{"compound": "sodium thioarsenate", "space_group": "I-43m, cubic", "method": "GGA-PBEsol", "remark": "without LO-TO splitting", "highest-frequency Γ mode without LO–TO splitting [cm-1]": 393}
{"compound": "LaGaSe2", "space_group": "P2_1, monoclinic", "system": "under 2 GPa", "method": "PET-OMAD-S (machine-learned potential)", "remark": "without LO-TO splitting", "highest-frequency Γ mode without LO–TO splitting [cm-1]": 208}
{"compound": "SrAu2Ga", "space_group": "C2/m", "system": "on the lattice of SrCu2Ga", "method": "HSE", "remark": "without LO-TO splitting", "highest-frequency Γ mode without LO–TO splitting [cm-1]": 217}
{"compound": "Lu3O4Br", "space_group": "P4/mmm, tetragonal", "system": "in the La3O4Br lattice", "method": "GGA-PBEsol", "remark": "without LO-TO splitting", "highest-frequency Γ mode without LO–TO splitting [cm-1]": 489}
{"compound": "PbGe3", "space_group": "R-3m, rhombohedral", "method": "GGA-PBEsol", "remark": "without LO-TO splitting", "highest-frequency Γ mode without LO–TO splitting [cm-1]": 256}
{"compound": "OsSi4P4", "space_group": "P1, triclinic", "system": "ε = +3% along [010], all other strain components zero", "method": "GGA-PBEsol", "remark": "without LO-TO splitting", "highest-frequency Γ mode without LO–TO splitting [cm-1]": 501}
{"compound": "BaAuZn2Si", "space_group": "I4mm, tetragonal", "method": "vdW-DF3-opt2", "remark": "without LO-TO splitting", "highest-frequency Γ mode without LO–TO splitting [cm-1]": 250}
{"compound": "InAl2P3", "space_group": "Imm2, orthorhombic", "method": "GGA-PBEsol", "remark": "without LO-TO splitting", "highest-frequency Γ mode without LO–TO splitting [cm-1]": 438}